hexagonal La2O3 (P-3m1), complex of interstitial H and a native O interstitial, charge +1, at a 6-fold site of O, C1 symmetry, local vibrational mode: the 4th highest of 4, a bend or wag of H across its bond to O by DFT-r2SCAN (remark: may lie within the host's longitudinal optical band) => share of the mode's kinetic energy (on the defect's H) 0.55, share of the mode's kinetic energy (on a nearby O) 0.06, share of the mode's kinetic energy (on an O 0.97 Å from the defect's H) 0.05, angle of the motion from the c axis (for the defect's H) 49 degrees
CuAu-I ordered In0.5Ga0.5As, complex of a Be atom occupying a Ga lattice site and the As vacancy, In and Ga in alternate (001) planes (the real alloy is mostly random), charge 0, Cs symmetry, local vibrational mode: the highest of 3, mainly a stretch of As-Be by DFT-r2SCAN => share of the mode's kinetic energy (on the defect's Be) 0.93, share of the mode's kinetic energy (on an As 2.22 Å from the defect's Be) 0.05, angle of the motion from the c axis (for the defect's Be) 39 degrees